Compound	Space group	Functional	Spectral width of the indefinite-permittivity range [eV]	Mean imaginary part of the interband dielectric function from 800 to 2500 nm
Pd6BiSb	P4/mmm	r2SCAN	0.00	23